Computed values

| compound | space group | system | method | result |
|---|---|---|---|---|
| (201) SrSnBr4 surface | #12 | - | r²SCAN | E_surf 0.07 J m-2 |
| (011) CsMoO2F3 surface | #74 | - | r²SCAN | ionisation energy 6.90 eV |
| Ba3NiO4 | #167 | - | r2SCAN, with PBEsol+U's ε∞ | highest zone-centre phonon wavenumber with the longitudinal-optical (LO) correction 627 cm-1 |
| Li3Zn | #225 | - | r2SCAN+rVV10 | bulk modulus K 25 GPa |
| calcium nitride hydride | #227 | - | HSE06 with spin-orbit coupling | electron density-of-states effective mass on the n side 1.10 mₑ; theoretical offset of the lowest direct gap above the band gap 0.03 eV |
| MgFeCrO4 | #74 | - | r2SCAN+U | cell volume per atom 10.6 Å³/atom |
| MgTa3Fe8 | #156 | - | r²SCAN | ratio of the second-largest to the largest principal plasma energy 1; solar absorptance of a flat surface 40 %; luminous transmittance in daylight (10 nm film) 16.5 %; localized surface plasmon resonance quality factor −ε_1/ε_2 at 555 nm 0.00; reflectance at 555 nm 57 %; difference in %R between polarizations (λ = 555 nm) 1 points |
| stannous tungstate | #52 | - | HSE | magnetic moment per atom 0.00 μ_B/atom |
| (31-2) Hf2NiGa3 surface | #8 | nonmagnetic calculation | r²SCAN | E_surf 1.71 J m-2 |
| YScO2(O2) | #8 | - | r²SCAN | magnetic moment per atom 0.00 μ_B/atom |
| (211) CsCl-type OsAl surface | - | - | GGA-PBEsol | electron work function 4.96 eV |
| Cu3MgFe2O8 | #12 | - | r2SCAN+U | modulus of rigidity 69 GPa; modulus of elasticity in tension 185 GPa |